First-principles data

The (Ge_La + Zr_La) complex in hexagonal lanthanum(III) oxide [P-3m1] (charge state -2) was studied in DFT (r2SCAN) (remark: such values missed their lab check, which had only other elements), where its initial-state La 3d ΔBE referenced to the defect-free host (1 atom, distance to defect center 3.0 Å, algebraic minimum over 2 nonequivalent sites at that distance) equals 0.16 eV, its La 3d BE shift vs. defect-free bulk in the initial-state approximation (single atom 3.0 Å from the defect centre, higher-valued of 2 environments at this distance) equals 0.22 eV, its La 3d XPS binding energy shift from the pristine host (initial-state approximation, one atom 4.4 Å away from the defect center) equals -0.40 eV, its La 3d XPS binding energy shift from the pristine host (initial-state approximation, one atom 4.9 Å away from the defect center) equals -0.33 eV and its La 3d XPS binding energy shift from the pristine host (initial-state approximation, one atom 5.0 Å away from the defect center) equals -0.27 eV.
Within DFT (r2SCAN), the (Va_Al + Va_O) complex in rhombohedral lanthanum aluminum oxide (charge state -3) (remark: such values missed their lab check, which had only other elements) is found to have a La 3d XPS binding energy shift from the pristine host (initial-state approximation, one atom 2.6 Å away from the defect center) of -0.50 eV, a ΔEB(La 3d) relative to the perfect crystal (initial state, mean of 2 atoms 2.7 Å from the defect centre) of -0.62 eV, a La 3d XPS binding energy shift from the pristine host (initial-state approximation, one atom 2.8 Å away from the defect center) of -0.72 eV, an Al 2p XPS binding energy shift from the pristine host (initial-state approximation, one atom 2.8 Å away from the defect center) of -0.44 eV and a ΔEB(La 3d) relative to the perfect crystal (initial state, mean of 2 atoms 3.7 Å from the defect centre) of -0.35 eV.